ZrNbCo4 (F-43m)
functional: DFT (r2SCAN)
DOS within ~0.4 eV of EF: 1.112 states/eV per atom
spin polarization near the Fermi level: 8.30 %
highest spin moment of any atom: 1.484 μB

PtGeS2Se (#12), V_S^× center (2-fold site), 30-atom cell, from the pure elements
functional: hybrid DFT (HSE06)
remark: doubtful: it includes the strain energy of another functional's geometry
ΔEf: 2.1 eV

Ga4AlN2P3 (Cm)
functional: vdW-DF-C09
calculated band-gap energy: 0.0 eV

PtCu2Al (#119), (100) slab, 5.6 Å film
functional: EAM (force field)
surface energy γ: 1.8 J/m^2

RbCl2F (P4/mmm), (110) surface, 11.2 Å film
functional: WC
ionisation energy: 5.8 eV

K2MgZrSe4 (#10)
functional: PET-MAD-S 1.6 (machine-learned potential)
Voigt–Reuss–Hill shear modulus: 25.71 GPa
Hill-averaged Young's modulus: 64.09 GPa
ω_max(Γ) of the simulation cell: 263.3 1/cm
ν_VRH: 0.246
aggregate compressional wave velocity VP: 4.348 km s⁻¹
polycrystalline shear wave velocity: 2.522 km s⁻¹

FrSnBr3 (Pm-3m), neutral Fr vacancy, 35-atom cell
functional: DFT (r2SCAN)
calculated largest gap near EF: 0.763 eV
calculated electronic gap between occupied and empty levels: 0.000 eV

monoclinic disilver carbonate
functional: DFT (PBEsol)
bulk elastic modulus: 66 GPa

YCu6O8Cl (#225)
functional: PBEsol+DMFT
largest long-lived d-shell local moment in the paramagnetic state: 0.426 μB
largest instantaneous d-electron local moment: 0.894 μB

Zr5Sn3S (P63/mcm), neutral Sn vacancy, 36-atom cell
functional: hybrid DFT (HSE06)
DOS within ~0.4 eV of EF: 0.435 states/eV per atom

YAlC (Cmcm), (110) surface, 16.2 Å film
functional: DFT (r2SCAN)
DOS within ~0.2 eV of EF: 0.378 states/eV per atom

Zr6RuIn (R-3), (10-10) surface, 11.7 Å film
functional: GAM
calculated band-gap energy: 0.0 eV